Computed values

crystal, symmetry, system, functional, remark, result
bixbyite In2O3, Ia-3, "Rh on In's site, charge +2, spin 1, on the In site with 6 O at a mean 2.18 Å, about Ci symmetry, nucleus: Rh with 6 O at 1.87 to 2.03 Å, part of the defect and with the most spin", r²SCAN on HSE06 geometries, "transition-metal guests' couplings missed their lab check; the orbital term is left out, and may be large", ¹⁰³Rh isotropic hyperfine parameter a 31.6 MHz; anisotropic ¹⁰³Rh hyperfine constant b (A∥ = a + 2b) -8.89 MHz
amorphous In-Ga-O with In:Ga = 3:1, -, "O atom (bonded to 3 In and 1 Ga; 2.96 Å from the defect) at an O vacancy holding one H (charge +1; as H on metal; the missing O was bonded to 4 In; nearest metals In at 2.0 Å, In at 2.2 Å, In at 2.4 Å, In at 2.6 Å and In at 3.3 Å)", DFT (r2SCAN), "not checked against measurements; a learned potential made the glass; without the cell's charged background, about 0.2 eV higher per unit of positive charge; with the core hole its sign may differ", initial-state O 1s core-level binding energy shift relative to the O average in the defect-free film 0.16 eV; initial-state ΔBE(O 1s) vs. the same atom without the defect 0.14 eV
"Si(NHSiH3)2(NH2)-NH2 + HO2⁻ (O-O intact) in aqueous solution, Si-N bond cleavage (silicon nitride cluster model)", -, "3 additional explicit water molecules, 1 M etchant, associative mechanism", PBE0-D3(BJ)/SMD//B3LYP-D4, "this method missed its lab check; in ωB97M-V/SMD it lies below a neighboring minimum, so is no barrier from that side", Gibbs free energy change from the isolated reactants to transition state 3 (silicon–nitrogen bond scission) at 25 °C 21.4 kJ mol⁻¹
P42/nmc HfO2 with Se replacing 3.12% of the anions, -, "relaxed lattice, Hf32O62Se2 simulation cell", DFT-LDA, "not checked against measurements; the tetragonal cell is distorted, and is tetragonal only on average", minimum pseudocubic lattice parameter 5.059 Å; intermediate-length cell edge in the pseudocubic setting 5.082 Å; largest pseudocubic lattice parameter 5.192 Å
N_O defect near the interface between amorphous Al2O3 and the amorphous InGaZn4O7 beneath it, -, "layer: amorphous Al2O3, distance from interface 1: 5.2 Å, bonded atoms: 3 Al", hybrid DFT (HSE06), one site in one model; a metastable level; this method missed its lab check, "(+1/0) charge transition level above the VBM of amorphous InGaZn4O7 2.12 eV; EC − Et (+1/0, a-InGaZn4O7) 0.36 eV; (+1/0) charge transition level above the VBM of amorphous Al2O3 2.26 eV; EC − Et (+1/0, a-Al2O3) 3.17 eV; (0/-1) charge transition level above the VBM of amorphous InGaZn4O7 2.04 eV; EC − Et (0/-1, a-InGaZn4O7) 0.44 eV"
wurtzite GaN, P63mc, "As on N's site next to Sc on Ga's site, charge +2, spin 1, about Cs symmetry, nucleus: Ga with 3 N at 1.89 to 1.91 Å and 1 As at 2.39 Å, 2.39 Å from the atom with the most spin", DD-PBE0 on HSE06 geometries, the isotropic part lacks core polarization, ⁶⁹Ga isotropic hyperfine coupling -64.6 MHz; axial hyperfine coupling constant b of ⁶⁹Ga (with A∥ = a + 2b) 12.7 MHz
"wurtzite AlN doped with O (6.25% of anion sites), charge-compensated by cation vacancies (2.08% of cation sites)", -, "(0001) film at +2% biaxial strain, Al47N45O3 cell, lowest unconstrained path found for polarization reversal in 48 formula units", HSE06 on r²SCAN+rVV10 geometries, -, theoretical bandgap energy (at the transition state) 4.6 eV
tetragonal WSi2, "I4/mmm, tetragonal", "vacancy-assisted Bi migration, occupying the Si lattice site, associated with a missing Si atom", optB86b-vdW on r²SCAN geometries, the same calculation in r2SCAN missed its lab check; may not be converged with the cell's size, Q at fixed vacancy concentration -0.15 eV
formation of [Zr(C5H8NO4)(OH)3(H2O)] from [Zr(OH)4(H2O)2] and C5H9NO4 in aqueous solution with release of 2 H2O, -, "ligand, in any protonation state: L-glutamate", PBE0-D3(BJ)/SMD//B3LYP-D4 with 12 explicit outer waters, "not checked against measurements, and ωB97M-V/SMD's mean absolute error on binding constants is 2.5 log units", common logarithm of the reaction equilibrium constant at 25 °C 6.0
amorphous In-Ga-Zn oxide (In:Ga:Zn = 2:1:3), -, "Ga atom (bonded to 5 O; to 4 O without the defect; 2.87 Å from the defect) at interstitial H (charge +1; as a hydroxyl; nearest metals Zn at 2.6 Å, Ga at 2.8 Å, In at 2.8 Å, In at 2.8 Å and Ga at 2.9 Å)", LAK on r²SCAN geometries, such values missed their lab check; a learned potential made the glass; includes a lasting rearrangement of the glass, ⁷¹Ga NMR quadrupolar coupling parameter C_Q 21.4 MHz
the reaction HI* → H* + I* on Ru(0001) precovered with 1.3 cod per nm², -, "1.59 nm² cell, cod: 1,5-cyclooctadiene", RPBE//rev-vdW-DF2, not checked against measurements, "surface reaction energy ΔE, each adsorbate in its own cell -2.28 eV"
amorphous In-Zn-O with In:Zn = 2:1, -, "O atom (bonded to 3 In; 3.55 Å from the defect) at interstitial H (charge -1; as H on metal; nearest metals In at 1.8 Å, In at 1.8 Å, In at 3.2 Å, In at 3.5 Å and In at 3.6 Å)", HSE06 on r²SCAN geometries, such values missed their lab check; a learned potential made the glass; usually not the lowest form at this charge; includes a lasting rearrangement of the glass, ¹⁷O C_Q 6.23 MHz